Calculated properties

Crystal; Symmetry; System; Method; Remark; Result
tetragonal LaOSbZn; P4/nmm; carbon substitutional on antimony, growth conditions giving the lowest defect formation energy; r2SCAN with HSE06 band edges; -; defect formation enthalpy with the Fermi energy at midgap 2.71 eV
monoclinic iridium vanadium telluride IrVTe4; Cm; -; r2SCAN+rVV10; -; "E_exf per unit area 24.8 meV/Å²; energy cost per atom of exfoliating a layer 100 meV per atom; vacuum level shift ΔE_vac across the layer 0.01 eV"
orthorhombic O7STe2; Pmn2_1; carbon substitutional on oxygen, 2a position (0, 0.36, 0.22), optimal growth conditions for forming this defect; r2SCAN+rVV10 with HSE06 band edges; The perfect crystal gains by a distortion that a defect or a carrier set off in another calculation, so it is probably unstable at 0 K, and these numbers are for the undistorted form; "E_f(q = +2, EF = E_VBM) 0.21 eV; E_f(q = +1, EF = E_VBM) 2.26 eV; E_f(q = 0, EF = E_VBM) 4.36 eV; E_f(q = -1, EF = E_VBM) 6.54 eV; E_f(q = -2, EF = E_VBM) 8.98 eV"
orthorhombic cadmium beryllium selenide CdBeSe2; Pna2_1; cadmium self-interstitial; r2SCAN with HSE06 band edges; -; "(2+/+) thermodynamic transition level above the valence band edge 1.84 eV; (2+/+) thermodynamic transition level below the conduction band edge 0.98 eV; (+/0) thermodynamic transition level above the valence band edge 2.16 eV; (+/0) thermodynamic transition level below the conduction band edge 0.65 eV; (0/-) thermodynamic transition level above the valence band edge 2.78 eV; (0/-) thermodynamic transition level below the conduction band edge 0.03 eV"